{"compound": "Na2SrSiS4", "space_group": "P-42_1m, #113", "method": "DFT (r2SCAN)", "me* [m_e]": 0.37}
{"compound": "FeNi7", "space_group": "Fm-3m", "method": "WC", "density of states within about 0.2 eV of the Fermi energy [states/eV per atom]": 1.249, "degree of spin polarisation around EF [%]": -75.03, "largest atomic spin magnetic moment [μB]": 2.855}
{"compound": "NbSiC2", "space_group": "P6_3mc, #186", "method": "DFT-PBEsol", "ρ_calc [g/cm^3]": 4.947, "nearest-neighbor distance averaged over all atoms [Å]": 1.954, "a-axis length [Å]": 3.195, "c-axis length [Å]": 22.02, "average of the 4 shortest interatomic distances from the Nb site [Å]": 2.073}
{"compound": "nickel beryllide (NiBe)", "space_group": "Pm-3m, #221", "method": "DFT-PBEsol", "formation energy [eV/atom]": -0.48}
{"compound": "Ge2SSe", "system": "sheet, +4.8% biaxial strain in its plane", "method": "HSE06@PBE", "computed band gap [eV]": 2.10}
{"compound": "HfSnS4", "space_group": "P-3m1, #164", "system": "external pressure of 2 GPa", "method": "CHGNet 0.3.0+D3(BJ) (machine-learned potential)", "atomic volume [Å3/atom]": 20.8}
{"compound": "LiBiTi2O6", "space_group": "R3", "system": "+2% biaxial strain in the (0001) plane", "method": "DFT (r2SCAN)", "E(ε) − E(0) [meV/atom]": 7.779, "half-trace of the in-plane stress tensor (compression negative) [GPa]": 5.300}
{"compound": "HfCo2Si", "space_group": "P4/mmm, #123", "system": "-0.5% axial strain in the [110] direction", "method": "DFT-PBEsol", "a-axis length [Å]": 2.772, "c-axis length [Å]": 6.480, "ρ_calc [g/cm^3]": 10.82, "nearest-neighbor distance averaged over all atoms [Å]": 2.452, "d_min(Hf–first shell) [Å]": 2.740, "distance from hafnium to the furthest atom in its first coordination sphere [Å]": 2.772}